Simulation summary

| compound | symmetry | functional | E_f [eV per atom] |
|---|---|---|---|
| Sr₂AlVO₆ | Fm-3m, no. 225 | DFT (PBEsol) | -2.94 |
| Na₂SnBr₄ | Cmmm, no. 65 | DFT (PBEsol) | -1.34 |
| Ta2Au2In | I4/mmm | PET-OMAD-S (machine-learned potential) | -0.04 |
| TiNb₂WP₄ | Pmm2, no. 25 | HSE06 hybrid DFT | -1.01 |